Calculated properties

FeKTeO<sub>6</sub> (P312)
functional: HSE06
max. abs. magnetic moment per Fe atom (within atomic spheres): 2.73 μB

NbHf<sub>4</sub>C<sub>5</sub> (I4/m)
functional: r²SCAN
resistivity × MFP, worst axis: 17.2 ×10⁻¹⁶ Ω m²

ScCuSrTe<sub>2</sub>S (Cmcm)
functional: r²SCAN with spin–orbit coupling
valence-band spin splitting: 0.00 meV
valence-band spin-splitting coefficient α: 0.00 eV Å
conduction band spin-splitting energy: 0.00 meV
conduction band spin splitting parameter α<sub>c</sub>: 0.00 eV Å

Pt7InSb2 (I4/mmm)
functional: r²SCAN
per-atom electron population of the occupied Pt(5d) states: 9.1
DOS-weighted average of E − E<sub>F</sub> over occupied Pt 5d states: -3.29 eV
per-atom electron population of the occupied In(5s) states: 1.1
DOS-weighted average of E − E<sub>F</sub> over occupied In 5s states: -6.78 eV
per-atom electron population of the occupied In(5p) states: 2.1
DOS-weighted average of E − E<sub>F</sub> over occupied In 5p states: -4.69 eV

K<sub>3</sub>SbI<sub>6</sub> (P2<sub>1</sub>/c)
functional: r²SCAN+rVV10
V<sub>zz</sub>(Sb): 2.10 ×10²¹ V/m²
electric field gradient asymmetry η at the antimony nucleus: 0.18
Sb quadrupolar coupling constant C<sub>Q</sub> (absolute value): 27.5 MHz
position of the highest-frequency peak in the antimony NQR spectrum: 8.21 MHz

Al<sub>4</sub>AuLaGe<sub>2</sub> (R-3m)
functional: r²SCAN
V<sub>zz</sub>(La): 1.07 ×10²¹ V/m²
electric field gradient asymmetry η at the lanthanum nucleus: 0.00
La quadrupolar coupling constant C<sub>Q</sub> (absolute value): 5.35 MHz
position of the highest-frequency peak in the lanthanum NQR spectrum: 1.15 MHz
V<sub>zz</sub>(Ge): -3.67 ×10²¹ V/m²
electric field gradient asymmetry η at the germanium nucleus: 0.00

Zr₄CoAg (No. 124)
functional: r²SCAN
V<sub>zz</sub>(Zr): 7.12 ×10²¹ V/m²
electric field gradient asymmetry η at the zirconium nucleus: 0.60
Zr quadrupolar coupling constant C<sub>Q</sub> (absolute value): 30.3 MHz
position of the highest-frequency peak in the zirconium NQR spectrum: 8.57 MHz
V<sub>zz</sub>(Co): -0.41 ×10²¹ V/m²
electric field gradient asymmetry η at the cobalt nucleus: 0.00

AlGa<sub>2</sub>BiSe<sub>6</sub> (C2/c)
functional: r²SCAN+rVV10
per-atom electron population of the occupied Bi(6s) states: 2.0
band center ε_6s − E<sub>VBM</sub> of occupied Bi states: -9.75 eV
per-atom electron population of the occupied Bi(6p) states: 2.3
per-atom electron population of the occupied Ga(4s) states: 1.0
band center ε_4s − E<sub>VBM</sub> of occupied Ga states: -7.03 eV
per-atom electron population of the occupied Ga(4p) states: 1.7

LaRbSiSe<sub>4</sub> (P2<sub>1</sub>/m)
functional: r²SCAN+rVV10
volume per atom: 29.6 Å³ per atom

NbV6W (Amm2)
functional: r²SCAN
volume per atom: 14.3 Å³ per atom

C<sub>4</sub>H<sub>12</sub>AlN (P2<sub>1</sub>/c)
functional: r²SCAN+rVV10
Al quadrupolar coupling constant C<sub>Q</sub> (absolute value): 13.8 MHz
position of the highest-frequency peak in the aluminum NQR spectrum: 3.75 MHz

V<sub>4</sub>MnK<sub>2</sub>O<sub>12</sub> (P2<sub>1</sub>/c)
functional: r²SCAN+U
elastic stiffness C11: 47.1 GPa
elastic stiffness C12: 14.7 GPa
elastic stiffness C13: 31.1 GPa
elastic stiffness C22: 39.8 GPa
elastic stiffness C23: 33.1 GPa
elastic stiffness C33: 90.9 GPa

Y2Nb4Zn3C3 (C2/c)
functional: r²SCAN
per-atom electron population of the occupied Y(4d) states: 2.2
DOS-weighted average of E − E<sub>F</sub> over occupied Y 4d states: -2.46 eV
per-atom electron population of the occupied Nb(4d) states: 4.2
DOS-weighted average of E − E<sub>F</sub> over occupied Nb 4d states: -2.75 eV
per-atom electron population of the occupied Zn(3d) states: 9.9
DOS-weighted average of E − E<sub>F</sub> over occupied Zn 3d states: -7.04 eV

CoCu<sub>7</sub>Sr<sub>2</sub>Ba<sub>6</sub>O<sub>24</sub> (Pmm2)
functional: r²SCAN
magnetization: 0.057 T
spin polarisation P(E<sub>F</sub>): -51 %

BaAg2(CO3)2 (P-3)
functional: r²SCAN with spin–orbit coupling
valence-band spin splitting: 0.00 meV
valence-band spin-splitting coefficient α: 0.00 eV Å
conduction band spin-splitting energy: 0.00 meV
conduction band spin splitting parameter α<sub>c</sub>: 0.00 eV Å

Pb<sub>2</sub>TlCl<sub>5</sub> (P2<sub>1</sub>/c)
functional: r²SCAN with spin–orbit coupling
valence-band spin splitting: 0.00 meV
valence-band spin-splitting coefficient α: 0.00 eV Å
conduction band spin-splitting energy: 0.00 meV
conduction band spin splitting parameter α<sub>c</sub>: 0.00 eV Å